[DFT-r2SCAN] Ba2BiO4 (I4/mmm): volume = 18 Å³ per atom
[DFT-r2SCAN] Ge2Li2Pt (I41/amd): density = 7.41 g/cm³, energy above competing phases = 8 meV/atom, cohesive energy = 3.84 eV/atom, states at Fermi level = 0.30 per eV per atom
[DFT-r2SCAN] FeSbSn (P4/mbm): volume = 20 Å³ per atom
[r2SCAN+U] Cr2MnNiO6 (R3): net magnetic moment = 0.7 μB per atom